When substitutional Sb on the Zn site in AgZn₂InS₄ (space group I4̄2m) (1 out of 10) is calculated with r²SCAN, the length of lattice vector a is 5.707 Å, the unit cell dimension c is 11.02 Å, the mean dopant-site bond length (CN = 4) is 2.725 Å and the atomic volume change ΔΩ/Ω_0 is 2.357 %.

We ran r2SCAN+D3(BJ) on C substituting for As in Al3BP3As (space group Pmm2) (1 in 4) and found that its substitutional energy is 1.34 eV.

When Ni₂AgAl₃ (space group P3m1) is calculated with EAM (force field) (remark: doubtful: it relaxed to a cell whose proportions differ from the given one's by over 8%), the lowest optical phonon frequency at Γ (imaginary shown as negative) is 50.11 cm-1.

When the (010) facet of K₂Cd₃SnP₄ (space group Cm) (6.4 Å slab) is calculated with optB88-vdW (remark: doubtful: it includes the strain energy of another functional's geometry), the surface energy γ is 0.60 J/m2.

We ran HSE06 on zinc-blende HgTe and found that its calculated E_gap (HOMO-LUMO) is 0.169 eV.

We ran r2SCAN+SOC on ScRh2Si (space group I4/mmm) and found that its average DOS within approximately ±0.4 eV of the Fermi level is 0.312 states/eV per atom.

When a 2D sheet of ZrSn₂S₆ (space group P3̄1m) (1L nanosheet) is calculated with PET-OMAD-S+D3(BJ) (machine-learned potential), the E_form is -0.77 eV atom⁻¹.

We ran PBEsol on Ni₂PbPtO₆ (space group R3) and found that its average DOS within approximately ±0.4 eV of the Fermi level is 0.403 states/eV per atom, its spin polarization near the Fermi level is -29.02 % and its largest atomic spin magnetic moment is 1.240 μ_B.

When the (110) facet of Pt₅Al (space group P4/mmm) (9.8 Å slab) is calculated with WC (remark: doubtful: it includes the strain energy of another functional's geometry), the surface energy γ is 2.01 J/m2.

When GdNbO₄ (space group P2/c) is calculated with PBEsol, the largest atomic spin magnetic moment is 6.872 μ_B.

We ran PBEsol on CaSc4Zn5 (space group P4/mmm) and found that its lowest optical phonon frequency at Γ (imaginary shown as negative) is 60.34 cm-1.

We ran mTASK on PdTeO₃ (space group P2₁/m) and found that its CBM effective mass is 0.65 m_0.

When Hf₁₀Ga₆N (space group P3̄1m) is calculated with MACE-MPA-0 (machine-learned potential), the E_form is -0.66 eV atom⁻¹.

When a 2D sheet of ordered PtS₁.₅Se₀.₅ (space group Cm) (1L nanosheet) is calculated with WC (remark: doubtful), the ionization potential (IP) is 6.28 eV.

We ran PET-OMat-S (machine-learned potential) on Fe₄Rh₅Zn (space group P4/mmm) and found that its E_form is -0.12 eV atom⁻¹.

When InGa₂Te₃ (space group C2/m) is calculated with r2SCAN+D3(BJ), the CBM effective mass is 0.26 m_0.

We ran r²SCAN on substitutional Cl on the S site in MgCdZn₂S₄ (space group I4̄2m) (1 out of 20) and found that its calculated largest energy gap near the Fermi level is 2.509 eV and its calculated E_gap (HOMO-LUMO) is 0.000 eV.

We ran HSE06 on the (100) facet of LaTl₅Te₄ (space group C2/m) (9.9 Å slab) and found that its electron affinity (EA) is 2.44 eV.

We ran SOGGA11 on a neutral native P interstitial in BaMnPF (space group P4/nmm) (32-atom cell, μ_i = μ_i(pure element)) (remark: doubtful: it includes the strain energy of another functional's geometry) and found that its E_form is 2.78 eV.

We ran LDA on the (100) surface of Tl4InBr5 (space group I4/m) (20.7 Å film) and found that its electron affinity (EA) is 3.47 eV.

We ran HSE06 on the (100) facet of RuNiCuAl₂ (space group I4mm) (5.9 Å slab) and found that its calculated bandgap is 0.00 eV.

We ran HSEsol on a neutral native Au interstitial in MnAuO₃ (space group P2₁/m) (30-atom host supercell) (remark: not the ground state) and found that its calculated largest energy gap near the Fermi level is 1.312 eV, its calculated E_gap (HOMO-LUMO) is 1.312 eV, its total magnetization of the cell is 25 μ_B and its largest atomic spin magnetic moment is 4.140 μ_B.

When a 2D sheet of YbOBr (space group P4/nmm) (3 ML) is calculated with r2SCAN+D3(BJ), the work function Φ is 7.11 eV.

When the (110) surface of TaNb2Al (space group P4/mmm) (9.5 Å film) is calculated with optPBE-vdW (remark: doubtful: it includes the strain energy of another functional's geometry), the surface energy γ is 2.17 J/m2.